gas-phase reaction HfHCl3 → HfCl3 + H by a collision-limit estimate on r2SCAN-D4//PBE0-D3(BJ) (remark: not checked against measurements) => log10 k<sub>∞</sub> (s⁻¹), upper bound, 200 °C -17.7, log10 k<sub>∞</sub> (s⁻¹), upper bound, 300 °C -11.8, log10 k<sub>∞</sub> (s⁻¹), upper bound, 400 °C -7.7
bare Co(0001), surface Co atom (bonded to 9 Co, and to O of the adsorbate; 0.1 Å above the adsorbate-free surface's top heavy atom; one of 5 alike) beside the adsorbed product of the step MoO2Cl2 → MoOCl2* + O*, coverage 1.19 per nm² by r2SCAN+rVV10 (remark: the product may have lower forms) => smallest bonded Co–Co distance 2.41 Å, longest Co–Co bond length 2.56 Å, d(Co–O_ads) 1.85 Å
orthorhombic Pca2_1 ZrO<sub>2</sub>:Ca (3.12% of cation sites) with compensating vacancies on 1.56% and additional uncompensated vacancies on 1.56% of the O sites, zero pressure, single Zr<sub>31</sub>CaO<sub>62</sub> SQS realization, uniform (no nucleation or domain walls) switching via Pbcm with through-plane O displacement past the cations by DFT-r2SCAN (remark: the same calculation in r2SCAN+rVV10 missed its lab check; real films switch at far lower fields) => E<sub>c</sub> (intrinsic, max. path slope, forward) 14.7 MV/cm, intrinsic coercive field from the maximum slope of the switching path, backward 14.6 MV/cm
amorphous SiO2 with 4.1 OH per nm², reaction [C2H3O2]* + Ru(chd)(CO)3 → [C2H3O2]Ru(chd)(CO)2* + CO (Ru(chd)(CO)3 = tricarbonyl(1,3-cyclohexadiene)ruthenium) at a full inhibitor layer of acetic acid (bound by AcOH + OH* → C2H3O2* + H2O; 3.4 per nm²), 1.45 nm² cell, gas at 10 Pa by transition-state theory on HSE06-D3(BJ)//r2SCAN+rVV10 (remark: not checked against measurements; from a constrained structure, not a true saddle; one patch of a glass that a learned potential made; the slab has a lower form; with estimated vibrations) => common logarithm of the forward reaction rate coefficient (per second, from the adsorbed state) at 250 °C -3.5
monoclinic HfO<sub>2</sub> (space group P2<sub>1</sub>/c, No. 14), gold atom occupying a hafnium lattice site, spin state with total moment 0 μB for defect charge +1 and 1 μB for defect charge 0, metastable form of the defect at charge 0 by HISS (remark: one charge is never the lowest (negative U); such values missed their lab check) => PL band width W(0 K) for electron capture by the +1 state 0.66 eV
substitutional P at the Al site of the Σ5 (310)[001] symmetric tilt grain boundary in CsCl-type RuAl, replacing Al at the most open boundary site, coverage of one solute atom per 0.84 nm² by DFT-r2SCAN (remark: not checked against measurements) => segregation energy relative to a substitutional site in bulk RuAl (negative = favorable segregation) 0.29 eV
free pair of neutral molybdenum and mercury atoms, lowest electronic state found, positive when Hg carries the partial positive charge by scalar-relativistic r2SCAN => net electric dipole at a pair distance of 2.6 Å -0.16 D, net electric dipole at a pair distance of 2.8 Å -0.13 D
NiAl (space group Pm-3m, No. 221), randomly distributed C interstitials, 2.8 defects/100 lattice sites, MLIP-chosen starting site, stationary atoms, direction-averaged by PBEsol + Kubo-Greenwood (remark: not checked against measurements; the interstitials may not be on their most stable site; another site could change it twofold or more; many interstitials left their starting site) => residual (zero-temperature) resistivity 37.9 uOhm cm, residual electrical resistivity normalized by defect concentration 13 μΩ cm per % of sites